{"compound": "Ti3Ir2Si3", "space_group": "Cmcm", "system": "neutral vacant Ti site (VTi) (10-fold site), 48-site supercell, all Δμ = 0 relative to the elemental phases", "method": "hybrid DFT (HSE06)", "remark": "doubtful: it includes the strain energy of another functional's geometry", "defect formation enthalpy ΔHf [eV]": 3.39}
{"compound": "WMoSeTe3", "system": "freestanding sheet", "method": "WC", "remark": "doubtful", "CBM depth below vacuum [eV]": 4.02}
{"compound": "TlPdF3", "space_group": "Pm-3m", "method": "hybrid DFT (HSE06)", "average DOS within approximately ±0.4 eV of the Fermi level [states/eV per atom]": 0.230}
{"compound": "InGaAl2Sb4", "space_group": "I-4", "system": "Pb substituting for In, 1 in 5", "method": "DFT (r2SCAN)", "unit cell dimension a [Å]": 6.273, "c-axis lattice parameter [Å]": 12.58, "⟨d⟩ from the doped site to its 4 NNs [Å]": 2.956, "ΔV/V (per-atom volumes) [%]": 1.108}